DFT results

tetragonal Ta4NiAl (P4/mcc), (221) slab, treated as non-magnetic
functional: r2SCAN meta-GGA
surface energy: 2.77 J m⁻²

ZrGe2 (Cmcm), (021) surface
functional: r2SCAN+rVV10
surface energy: 1.34 J m⁻²

Ta3Al2N (P4132), (520) surface
functional: r2SCAN+rVV10
surface energy: 2.83 J m⁻²

TiPtSi (Pnma), (112) surface
functional: r2SCAN meta-GGA
surface energy: 2.00 J m⁻²

LaNi4Si (Cmmm), (201) surface, no spin
functional: r2SCAN meta-GGA
surface energy: 1.70 J m⁻²

tetragonal W3Ge4 (I4/mmm), (112) slab
functional: r2SCAN meta-GGA
surface energy: 1.83 J m⁻²

hexagonal chromium disilicide, (10-11) slab, treated as non-magnetic
functional: DFT-LDA
remark: may be polar
surface energy: 2.55 J m⁻²

ScInS2 (P63/mmc), (0001) surface
functional: r2SCAN meta-GGA
remark: may be polar
surface energy: 0.58 J m⁻²

rhombohedral Sr7CaMnTi7O24 (R3m), (10-11) slab
functional: r2SCAN+U+rVV10
surface energy: 1.43 J m⁻²

tetragonal Zr4PtAl (I422), (001) slab
functional: r2SCAN meta-GGA
surface energy: 1.81 J m⁻²

SrHfO3 (Pnma), (010) surface
functional: r2SCAN meta-GGA
surface energy: 1.32 J m⁻²

monoclinic Sc3Pt7Si4 (C2/m), (20-1) slab
functional: r2SCAN meta-GGA
surface energy: 1.52 J m⁻²

hexagonal BiInO2 (P63/mmc), (10-10) slab
functional: r2SCAN meta-GGA
surface energy: 0.72 J m⁻²

monoclinic Co2Te3O8 (C2/c), (100) slab
functional: r2SCAN meta-GGA
surface energy: 0.51 J m⁻²

orthorhombic Cs2Zn3S4 (Ibam), (010) slab
functional: r2SCAN meta-GGA
surface energy: 0.33 J m⁻²

monoclinic PdSi15B8P8 (C2), (001) slab
functional: r2SCAN meta-GGA
surface energy: 1.37 J m⁻²

hexagonal LaNi3Cu2 (P6/mmm), (21-32) slab, treated as non-magnetic
functional: DFT (PBEsol)
surface energy: 1.84 J m⁻²

monoclinic RuRh16Pt7 (Cm), (100) slab
functional: r2SCAN meta-GGA
surface energy: 2.54 J m⁻²

orthorhombic NbCuGa (Amm2), (120) slab
functional: r2SCAN meta-GGA
surface energy: 2.08 J m⁻²

orthorhombic Sc5Rh2Ga4 (Pbam), (021) slab
functional: r2SCAN meta-GGA
surface energy: 1.55 J m⁻²

monoclinic CuSbTe (C2/m), (20-1) slab
functional: r2SCAN+rVV10
surface energy: 0.32 J m⁻²

orthorhombic divanadium carbide, (110) slab
functional: r2SCAN meta-GGA
surface energy: 3.34 J m⁻²

tetragonal Ta2MoIr (P42/mmc), (111) slab
functional: r2SCAN meta-GGA
surface energy: 2.99 J m⁻²

monoclinic Ca2Pt2Ge (C2/c), (111) slab
functional: r2SCAN meta-GGA
surface energy: 1.03 J m⁻²